According to r2SCAN+rVV10, Si-doped tetragonal HfO2 (P42/nmc) with 3.12% of the cation sites substituted (stress-free, one quasi-random Hf31SiO64 cell) (remark: the cell is held, and may deform if free) has a Born effective charge Z* of Si (average) of 3.80 e, a Born effective charge Z* of Hf (average) of 5.26 e and a Born effective charge Z* of O (average) of -2.61 e. At the r2SCAN+rVV10 level, Hf0.5Zr0.5O2:Si (6.25 cat%) in the monoclinic P21/c phase (clamped to the polar phase's (001) plane at -3% biaxial strain, in its own lowest orientation, one quasi-random Hf15Zr15Si2O64 cell) (remark: the monoclinic phase is strongly distorted) shows a Born effective charge Z* of Si (average) of 4.14 e, a Born effective charge Z* of Hf (average) of 5.19 e, a Born effective charge Z* of Zr (average) of 5.27 e and a Born effective charge Z* of O (average) of -2.58 e. At the r2SCAN+rVV10 level, Hf0.5Zr0.5O2:Si (18.8 cat%) in the monoclinic P21/c phase (stress-free, one quasi-random Hf13Zr13Si6O64 cell) (remark: the monoclinic phase is strongly distorted) shows a Born effective charge Z* of Si (average) of 4.07 e, a Born effective charge Z* of Hf (average) of 5.12 e, a Born effective charge Z* of Zr (average) of 5.18 e and a Born effective charge Z* of O (average) of -2.47 e. According to r2SCAN+rVV10, Si-doped tetragonal ZrO2 (P42/nmc) with 6.25% of the cation sites substituted (clamped to the polar phase's (111) plane at +1% biaxial strain, in its own lowest orientation, one quasi-random Zr30Si2O64 cell) (remark: the tetragonal cell is distorted, and is tetragonal only on average) has a Born effective charge Z* of Si (average) of 3.80 e, a Born effective charge Z* of Zr (average) of 5.38 e and a Born effective charge Z* of O (average) of -2.64 e. According to r2SCAN+rVV10, tetragonal HfO2:Si,Ti (P42/nmc, 3.12% Si and 3.12% Ti relative to all cations) (stress-free, one quasi-random Hf30SiTiO64 cell) (remark: the tetragonal cell is distorted, and is tetragonal only on average) has a Born effective charge Z* of Si (average) of 3.87 e, a Born effective charge Z* of Hf (average) of 5.24 e, a Born effective charge Z* of Ti (average) of 5.12 e and a Born effective charge Z* of O (average) of -2.60 e. According to r2SCAN+rVV10, polar orthorhombic (Pca21) Hf0.5Zr0.5O2 with Si on 3.12% of the cation sites and uncompensated vacancies on 3.12% of the O sites (stress-free, one quasi-random Zr16Hf15SiO62 cell) has a Born effective charge Z* of Si (average) of 1.42 e, a Born effective charge Z* of Hf (average) of 5.28 e, a Born effective charge Z* of Zr (average) of 5.34 e and a Born effective charge Z* of O (average) of -2.68 e. At the r2SCAN+rVV10 level, tetragonal HfO2:Si,Ce (P42/nmc, 6.25% Si and 6.25% Ce relative to all cations) (stress-free, one quasi-random Hf28Si2Ce2O64 cell) (remark: the tetragonal cell is distorted, and is tetragonal only on average; the cell is held, and may deform if free) shows a Born effective charge Z* of Si (average) of 3.88 e, a Born effective charge Z* of Hf (average) of 5.26 e, a Born effective charge Z* of Ce (average) of 5.41 e and a Born effective charge Z* of O (average) of -2.59 e. At the r2SCAN+rVV10 level, silicon-doped tetragonal HfO2 (P42/nmc) at 12.5% cation substitution, dopants stacked in consecutive adjacent cation planes normal to the polar structure's c axis (stress-free, Hf28Si4O64 cell) (remark: the tetragonal cell is distorted, and is tetragonal only on average) shows a Born effective charge Z* of Si (average) of 3.91 e, a Born effective charge Z* of Hf (average) of 5.19 e and a Born effective charge Z* of O (average) of -2.51 e. At the r2SCAN+rVV10 level, HfO2:Si (18.8 cat%) in the monoclinic P21/c phase (stress-free, one quasi-random Hf26Si6O64 cell) (remark: the monoclinic phase is strongly distorted) shows a Born effective charge Z* of Si (average) of 4.16 e, a Born effective charge Z* of Hf (average) of 5.08 e and a Born effective charge Z* of O (average) of -2.45 e. According to r2SCAN+rVV10, wurtzite Al0.67Sc0.33N co-doped with Ca (2.08% of cation sites) and Si (2.08% of cation sites) (stress-free, one quasi-random Al30Sc16SiCaN48 cell) has a mean Born effective charge of silicon at right angles to the c axis of 3.19 e, a mean Z*_∥(Si), parallel to c of 3.37 e, a mean Born effective charge of nitrogen at right angles to the c axis of -2.76 e and a mean Z*_∥(N), parallel to c of -2.93 e. At the r2SCAN+rVV10 level, wurtzite Al0.67Sc0.33N with Zn on 2.08% of the cation sites and Si on 2.08% of the cation sites (stress-free, one quasi-random Al30Sc16SiZnN48 cell) shows a mean Born effective charge of silicon at right angles to the c axis of 3.19 e, a mean Z*_∥(Si), parallel to c of 3.46 e, a mean Born effective charge of nitrogen at right angles to the c axis of -2.75 e and a mean Z*_∥(N), parallel to c of -2.93 e.